DFT results

Task: estimate the DFT (r2SCAN) result for AgCd₂InS₄(313̄) [Cm].
Answer: specific surface energy 0.4 J/m^2

Q: What does DFT (r2SCAN) give for Ba₂PdSn₃ [P6/mmm]?
A: The bulk elastic modulus is 43 GPa.

Task: estimate the DD-RSH-CAM with spin-orbit coupling result for ZnBeS₂ [R3m].
Answer: theoretical VBM–CBM gap 4.5 eV

Q: What does HSE06 with spin-orbit coupling give for Ca3UO6 [R-3]?
A: The n-side electron DOS mass is 29.2 m₀ and the theoretical minimum direct gap minus fundamental gap is 0.00 eV.